First-principles data

According to ωB97M-V/SMD//B3LYP-D4 with 12 explicit outer waters, the aqueous half-reaction [Cu(H2O)6]²⁺ + e⁻ ⇌ [Cu(H2O)4]⁺ + 2 H2O (remark: the method's mean absolute error on like measurements is 0.19 V) has a standard electrode potential relative to the standard hydrogen electrode (SHE) of 0.24 V. According to LC-ωPBE-D3(BJ)/SMD//B3LYP-D4 with no outer waters, the aqueous half-reaction [RuO2F2(OH)]⁻ + H2O + 2 H⁺ + 2 e⁻ ⇌ [RuF2(OH)3(H2O)]⁻ (remark: the same calculation in ωB97M-V/SMD missed its lab check; the method's mean absolute error on like measurements is 0.44 V) has a standard electrode potential relative to the standard hydrogen electrode (SHE) of 1.23 V. According to PBE0-D3(BJ)/SMD//B3LYP-D4 with 12 explicit outer waters, the aqueous half-reaction [CeF6]²⁻ + e⁻ ⇌ [CeF6]³⁻ (remark: the method's mean absolute error on like measurements is 0.19 V) has a standard electrode potential relative to the standard hydrogen electrode (SHE) of 0.84 V. According to ωB97M-V/SMD//B3LYP-D4 with 12 explicit outer waters, the aqueous half-reaction [Cu(NH3)4(H2O)]²⁺ + e⁻ ⇌ [Cu(NH3)4]⁺ + H2O (remark: the method's mean absolute error on like measurements is 0.19 V) has a standard electrode potential relative to the standard hydrogen electrode (SHE) of -0.22 V. At the LC-ωPBE-D3(BJ)/SMD//B3LYP-D4 with no outer waters and a literature proton hydration energy level, the aqueous half-reaction [Co(NH3)4(H2O)2]³⁺ + e⁻ ⇌ [Co(NH3)4(H2O)2]²⁺ (remark: the same calculation in ωB97M-V/SMD missed its lab check; the method's mean absolute error on like measurements is 0.44 V) shows a standard electrode potential relative to the standard hydrogen electrode (SHE) of 1.01 V. At the PBE0-D3(BJ)/SMD//B3LYP-D4 with 12 explicit outer waters level, the electrode reaction [Mn(OH)2(H2O)4]⁺ + e⁻ = [Mn(OH)2(H2O)4] in aqueous solution (remark: the method's mean absolute error on like measurements is 0.19 V) shows a standard electrode potential relative to the standard hydrogen electrode (SHE) of 0.55 V. According to PBE0-D3(BJ)/SMD//B3LYP-D4 with no outer waters, the electrode reaction [Sn(OH)5(H2O)]⁻ + 2 H⁺ + 2 e⁻ = [Sn(OH)3]⁻ + 3 H2O in water (remark: the same calculation in ωB97M-V/SMD missed its lab check; the method's mean absolute error on like measurements is 0.38 V) has a standard electrode potential relative to the standard hydrogen electrode (SHE) of 0.33 V. At the ωB97M-V/SMD//B3LYP-D4 with no outer waters level, the aqueous half-reaction [SnF4(OH)2]²⁻ + 2 H⁺ + 2 e⁻ ⇌ [SnF4]²⁻ + 2 H2O (remark: this method missed its lab check; the method's mean absolute error on like measurements is 0.49 V) shows a standard electrode potential relative to the standard hydrogen electrode (SHE) of -0.07 V.